First-principles data

* orthorhombic ScAgSe2(100) surface in P212121, #19, 4.0 Å film: r²SCAN+D3(BJ) ionization potential 6.01 eV
* Cs2KInCl6 in Fm-3m, (110) surface, 7.7 Å film: HSEsol+SOC ionization potential 7.44 eV
* rhombohedral KInSbH(11-20) surface in R3m, #160, 6.8 Å film: DFT (PBEsol) ionization potential 3.85 eV
* monoclinic CuCdGaS3(010) surface in Cm, #8, 5.7 Å film: hybrid DFT (HSE06) ionization potential 5.92 eV
* La2CoNiO6 in R-3, (11-20) surface, 10.9 Å film: hybrid DFT (HSE06) ionization potential 6.34 eV
* orthorhombic LiSb3O4Cl2(110) surface in Amm2, #38, 5.6 Å film: HISS (remark: doubtful: the cell's symmetry or starting geometry may have kept it from a lower structure) ionization potential 6.17 eV
* monoclinic germania(001) surface in C2/m, #12, 19.6 Å film: hybrid DFT (HSE06) ionization potential 9.60 eV
* GaAl3P3As, (11-20) film, about 10 Å thick (on the ordered crystal's own axes), with Sb for the outermost As: DFT (r2SCAN) ionization potential 5.70 eV
* tetragonal CaAg2SnS4(100) surface in I-42m, #121, 9.2 Å film: DFT (PBEsol) ionization potential 5.51 eV
* tetragonal AgBGeO4(100) surface in I-4, #82, 12.1 Å film: LAK ionization potential 5.49 eV
* orthorhombic GaAlAsSb(010) surface in Pmm2, #25, 18.8 Å film: TASK ionization potential 4.89 eV
* rhombohedral Sn2SSe3 in R-3m, #166, sheet, 1 layer: rev-vdW-DF2 ionization potential 6.26 eV